According to OFR2, MgCd3Se3Te [P3m1] has a hole effective mass (harmonic mean over directions) of 0.305 m0.

At the rVV10 level, a sheet of PoHgSe2 [C2/m] (1 layer) (remark: doubtful) shows a hole effective mass (harmonic mean over directions) of 3.347 m0.

At the SOGGA level, Cd2SnBr6 [C2/m] shows a hole effective mass (harmonic mean over directions) of 1.367 m0.

According to TM, Sc2BiSbO8 [Cmmm] has a hole effective mass (harmonic mean over directions) of 1.672 m0.